First-principles data

DD-PBE0 on HSE06 geometries gives the Al_Hf–W_Hf complex in Hf1 O4 Zr1 (#7) (polar orthorhombic phase, Hf and Zr in alternate (001) planes, charge -2, spin 3/2, about C1 symmetry, nucleus: Zr with 7 O at 2.05 to 2.29 Å, 3.42 Å from the atom with the most spin) an atomic spin population (Voronoi partitioning) of 0.014 electrons.
RPBE//rev-vdW-DF2 predicts that the reaction Ru(acac)3* → Ru(acac)2* + acac* on Ru(10-15) precovered with 4.1 CH3 per nm² (1.69 nm² cell, acac: acetylacetonate) (remark: the reactant is unbound in this method, so this means little) has an activation energy from the adsorbed reactant of 0.79 eV.
LDA gives GaN, layered hexagonal, buckling suppressed by constraint, cation-site dopants Zn (6.25%) and W (2.08%) (fully relaxed Ga44Zn3WN48 supercell, one special quasi-random structure) (remark: not checked against measurements) a cell length a of 3.284 Å and a lattice constant c of 4.688 Å.
r2SCAN gives Rh diffusing by the vacancy mechanism in C1 Ti1 (#225) (substitutional on the Ti site, paired with V_Ti) (remark: not checked against measurements; an upper bound; a lower path may be missing; activation energies built on it missed their lab check) a 3D migration barrier of 5.32 eV and an energy of the highest solute–vacancy exchange transition state above the lowest-energy solute–vacancy pair of 4.44 eV.
LAK with a full core hole on r²SCAN geometries gives an O atom (neighbours Zn at 1.88 Å (which has 3 O), Zn at 1.95 Å (5 O), Zn at 2.03 Å (4 O), In at 2.18 Å (5 O)) in amorphous InGaZnO_x (In/Ga/Zn molar ratio 5/1/6) (undefected host, quenched structure no. 5, broadening width 1 eV, energies corrected to reproduce the experimental peak in ZnO) (remark: such values missed their lab check; a learned potential made the glass) an O K-edge NEXAFS peak position (5th of 5) of 545.2 eV.
PBEsol on HSE06 geometries gives the Ir_Si defect in α-quartz SiO2 (charge -2, spin 1/2, about C1 symmetry, nucleus: O with 1 Si at 1.58 Å and 1 Ir at 2.05 Å, part of the defect, 2.05 Å from the atom with the most spin) (remark: the sign means little, as η is near 1) a nuclear quadrupole coupling constant of ¹⁷O of -3.88 MHz.
DD-PBE0 on HSE06 geometries predicts that a vanadium-for-Si substitution in 4H-SiC (4H polytype, charge 0, spin 1/2, on the quasi-cubic site of Si, about Cs symmetry, nucleus: V with 4 C at 1.95 to 1.99 Å, part of the defect and with the most spin) (remark: not checked against measurements) has a ⁵¹V quadrupolar coupling constant of -7.07 MHz.
PBEsol on r²SCAN geometries gives an excess La atom in non-crystalline Zr41Si11N48 (starting positions at the largest voids, after relaxation, mean over sites) (remark: not checked against measurements; a learned potential made the glass; an estimate, as the glass settled further at some sites) a solution energy relative to bulk La of -1.07 eV.
TASK gives B_C at a C dangling-bond site backed by three Si atoms near the SiO2/4H-SiC{0001} interface (1.0 Å into the 4H-SiC from its (000-1) carbon-face interface with SiO2 (interface 2)) (remark: one site in one model; one charge is only metastable; the same calculation in HSE06 missed its lab check) a thermodynamic charge-state transition energy (-1/-2) measured from the valence band top of 4H-SiC of 3.45 eV.
r2SCAN gives an In atom (bonded to 6 O; 2.85 Å from the defect) at interstitial H (charge -1; as a hydroxyl; nearest metals In at 2.5 Å, In at 2.6 Å, In at 2.8 Å, In at 2.9 Å and In at 3.3 Å) in amorphous InZnO_x (In/Zn = 1/2) (remark: not checked against measurements; a learned potential made the glass; metals trap two of the electrons, and in HSE06 such forms are almost never as stable as charge +1; includes a lasting rearrangement of the glass; without the cell's charged background, about 0.2 eV higher per unit of positive charge; with the core hole its sign may differ) an In 1s BE shift (initial state only) vs. mean In BE of the defect-free film of 0.14 eV and an In 1s binding energy shift in the initial-state approximation, relative to the same atom without the defect of 0.17 eV.
PBE0-D3(BJ)//ωB97X-D3(BJ) gives the gas-phase ligand exchange Cu(acac)2 + Al(C2H5)3 → Cu(C2H5)(acac) + Al(C2H5)2(acac) (acac: acetylacetonate) (remark: not checked against measurements) an enthalpy change of the reaction at 298 K of -105.6 kJ mol⁻¹.
r2SCAN gives an In atom (neighbours O at 2.12, 2.12, 2.15 and 2.23 Å; H at 2.29 Å; nearest metal Ga at 3.10 Å; 2.07 Å from the defect) with the most spin in its sphere at an O vacancy holding one H (charge 0; as H on metal; the missing O was bonded to 2 In and 1 Ga; nearest metals Ga at 2.0 Å, In at 2.1 Å, In at 2.2 Å, In at 3.2 Å and Zn at 3.3 Å) in amorphous InGaZnO_x (In/Ga/Zn molar ratio 1/2/1) (remark: not checked against measurements; a learned potential made the glass; it may ionize in a larger cell; this method's Ga and In couplings were 30 to 70% too small in two measured radicals; the isotropic part lacks core polarization; this form is never the stable one in HSE06) an isotropic hyperfine constant A_iso of ¹¹⁵In of 3712 MHz, a smallest-magnitude principal value of the ¹¹⁵In hyperfine tensor of 3658 MHz, a principal value of A(¹¹⁵In) with the second-largest magnitude of 3662 MHz and a principal value of A(¹¹⁵In) with the largest magnitude of 3817 MHz.
DD-RSH-CAM gives the Er_Ga defect in Al3 Ga1 P4 (#215) (ordered alloy) a shortest Er–P bond length, q = 0 of 2.62 Å and a displacement of Er from the lattice site in charge state 0 of 0.03 Å.
transition-state theory on HSE06-D3(BJ)//r²SCAN+rVV10 gives the reaction C2H5* + H* → C2H6(g) (recombinative desorption) at two bonded surface atoms (Ga-C2H5 and As-H) on otherwise clean GaAs(110) surface (lateral cell area of 1.35 nm²) (remark: r2SCAN+rVV10 missed its lab check on barriers; a higher saddle may lie on the way) a log10(k/s⁻¹) at 400 °C of 1.7, a log10(k/s⁻¹) at 550 °C of 3.8 and a log10(k/s⁻¹) at 700 °C of 5.2.
PBEsol on HSE06 geometries predicts that Hg on Si's site in beta-Si3N4 (P63/m) (charge -3, spin 1/2, about Cs symmetry, nucleus: Hg with 3 N at 2.21 to 2.42 Å, part of the defect and with the most spin) (remark: this charge is never the stable one) has an atomic spin population (Voronoi partitioning) of 0.411 electrons.
PBEsol predicts that interstitial S in BN (F-43m) (in the lowest form on its migration path) (remark: not checked against measurements) has a lowest principal value of the force dipole tensor at defect charge q = 0 (positive when it dilates the crystal) of 33.6 eV, a median of the three elastic dipole tensor eigenvalues for the defect with charge 0 (positive when the crystal tends to expand) of 38.3 eV and a largest eigenvalue of the defect force-dipole tensor at charge 0 (positive when the defect expands the lattice) of 68.5 eV.
r²SCAN+rVV10 predicts that the reaction Cu(NH3)* + NH3(g) → Cu(NH3)2* at a top Cu atom (originally bonded to 3 Cl) on CuCl(110) (1.60 nm² cell) (remark: not checked against measurements; a state is an ion pair, not a neutral adsorbed molecule; the whole slab distorted, so it may not be the real surface) has a reaction energy of the ligand's uptake of -0.91 eV.
PBEsol on HSE06 geometries gives Al on Y's site in cubic Y2O3 (Ia-3) (charge +2, spin 1, on the Y site with 6 O at a mean 2.28 Å, about C2 symmetry) a summed spin population Σρ(Al) of -0.01 electrons, a summed spin population Σρ(O) of 2.06 electrons and a summed spin population Σρ(Y) of -0.05 electrons.
RPBE + harmonic transition-state theory on rescaled r²SCAN geometries and vibrations gives interstitial H diffusion in Si2 W1 (#139) (tunneling neglected, along the fastest diffusion direction, which lies in the (001) plane) (remark: not checked against measurements) a log₁₀[D(100 °C)/(m² s⁻¹)] of -10.7, a log₁₀[D(400 °C)/(m² s⁻¹)] of -8.6, a log₁₀[D(800 °C)/(m² s⁻¹)] of -7.6, an effective activation energy of diffusivity, −k_B d(ln D)/d(1/T), at 400 °C of 0.34 eV and a log10 D_0 (D_0 in m²/s, T = 400 °C) of -6.0.
TASK predicts that an O vacancy near the interface of amorphous HfO2 on single-layer MoS2 (site in the amorphous HfO2 film, 3.0 Å off interface 2, CN = 4 (Hf)) (remark: one site in one model; one charge is only metastable; the same calculation in HSE06 missed its lab check) has a CTL (+1/0) referenced to the VBM of single-layer MoS2 of 2.77 eV.
r²SCAN-D4//ωB97X-D3(BJ) gives the vapor-phase conversion of RhH(PF3)3 and N2O to RhH(O)(PF3)3 and N2 via oxygen transfer (remark: the same calculation in ωB97M-V missed its lab check on activation energies; a far lower saddle may exist) a TS enthalpy at 298 K vs. separated reactants (triplet path, step 2 of 2) of 144.4 kJ mol⁻¹.
r²SCAN+rVV10 gives a free-standing (011) slab of polar orthorhombic (Pca21) ZrO2 with 8 cation layers (c as the polar axis, unpassivated) (remark: not checked against measurements; it may have no barrier to the lower form; only metastable) an E_vac(P+ face) − E_vac(P− face) of -1.70 eV.
HSE06 on r²SCAN geometries predicts that ordered Bi-for-P substitution (1 per 8 P sites) in In1 P1 (#216) (neutral In8P7Bi supercell, space group F-43m, uniaxial tension along [111], all other stress components relaxed) (remark: not checked against measurements; a rough estimate, from a coarse k-mesh; earlier instabilities weren't tested) has a theoretical tensile strength (estimated at the strain of the r2SCAN stress peak) of 10.7 GPa.
PBEsol predicts that Mn on the Ni site at the (101) twin boundary in MnP-type NiSi (with 0.99 solute atoms per square nanometre) (remark: a lower structure may exist; the solute's site lies off the boundary plane) has a moment on the Mn solute atom of 2.83 μ_B.
PBEsol ΔSCF on r²SCAN+rVV10 geometries predicts that a Cl atom (bonded to Al, and to Hf of the surface; one of 2 alike) of intact adsorbed AlCl3 on fluorinated monoclinic HfO2(001), with 7.6 bridging F per nm² (coverage 0.95 per nm²) (remark: not checked against measurements; one of several forms of this termination; the surface is metastable, as it has a lower form) has a ΔBE(Cl 2p3/2) vs. Cl bonded to Al in AlCl3(g) of -1.63 eV.
r2SCAN gives an excess Si atom in non-crystalline Hf41Si11N48 (starting positions at the largest voids, after relaxation, mean over sites) (remark: not checked against measurements; a learned potential made the glass) a solution energy relative to bulk Si of 0.93 eV.
r²SCAN+rVV10//rev-vdW-DF2 gives AlH(CH3)2* → Al(CH3)2* + H* on a NiAl(110) slab (Al/Ni-terminated) with a preadsorbed EtCp coverage of 3.0 nm⁻² (lateral cell area: 1.64 nm²) (remark: the same calculation in rev-vdW-DF2 missed its lab check on clean surfaces' barriers; the layer rearranges into a higher form than its reference, and a lower one may exist; the clean surface's cell may differ in width) a transition-state energy relative to that on the clean surface, both referenced to the gas phase of 0.69 eV.
HSE06 ΔSCF predicts that an O atom (bonded to 2 Hf at 2.00 to 2.01 Å and 1 La at 2.32 Å; 4.9 Å from the defect's centre; 2.3 Å into the amorphous HfO2 from the SiO2/HfO2 interface nearest the channel's upper face) at an O vacancy with added H (charge +1; at the SiO2/HfO2 interface nearest the channel's upper face) in a stack of Si(001)-supported HfO2/SiO2 containing La dopants (remark: atoms' shifts narrowly missed their lab check; one small model of the interface; includes a wider rearrangement of the stack; atoms move off their sites; includes this model's interface dipole) has an O 1s binding energy shift with respect to the average peak position within the amorphous SiO2 on top of the channel without the defect of -2.34 eV.
LAK with a full core hole on r²SCAN geometries gives an O atom (neighbours In at 2.06 Å (which has 5 O), In at 2.09 Å (5 O), In at 2.13 Å (6 O)) in amorphous InGaZnO4 of low density (4.75 g/cm³) (defect-free, quenched sample 3, rearranged to a lower form, 1 eV broadening, energy scale calibrated to ZnO's measured peak) (remark: not checked against measurements; a learned potential made the glass) an absolute height of the 1st of 3 peaks in the oxygen K-edge absorption spectrum of 0.98 Mb, an O K-edge XAS peak cross-section (peak 2 of 3) of 0.54 Mb and a peak absorption cross section σ_peak at the oxygen K edge (3rd peak out of 3) of 0.67 Mb.
CCSD(T)//ωB97X-D3(BJ) predicts that the gas-phase dissociation HfCp(OH)2 → HfCp(OH) + OH (remark: not checked against measurements) has a BDE at 0 K of 5.52 eV.
binary-encounter-Bethe (BEB) theory on G0W0 levels//ωB97X-D3(BJ) gives gaseous Ga(EtCp) (name: (ethylcyclopentadienyl)gallium) (remark: not checked against measurements) a k_iz (Maxwellian, T_e = 2 eV) of 1e-15 m³/s, a k_iz (Maxwellian, T_e = 3 eV) of 6.4e-15 m³/s, a k_iz (Maxwellian, T_e = 5 eV) of 3.5e-14 m³/s and a k_iz (Maxwellian, T_e = 10 eV) of 1.6e-13 m³/s.
PBEsol on HSE06 geometries predicts that the N_O–O_N complex in N2 O1 Si2 (#36) (q = +1, S = 1/2, approximately C1 symmetry) has a summed spin population Σρ(N) of 0.96 electrons, a summed spin population Σρ(O) of 0.03 electrons and a summed spin population Σρ(Si) of 0.01 electrons.